DFT results

HSE06 on r²SCAN geometries predicts that an O atom (bonded to 3 In and 1 Ga; 2.52 Å from the defect) at an O vacancy holding one H (charge -1; as H on metal; the missing O was bonded to 4 In; nearest metals In at 1.8 Å, In at 2.0 Å, In at 2.6 Å, In at 2.8 Å and In at 3.4 Å) in amorphous indium gallium zinc oxide with an atomic ratio of In:Ga:Zn = 4:1:1 (remark: such values missed their lab check; a learned potential made the glass; it may ionize in a larger cell; metals trap two of the electrons, and in HSE06 such forms are almost never as stable as charge +1) has a ¹⁷O quadrupolar coupling constant C_Q of -1.96 MHz.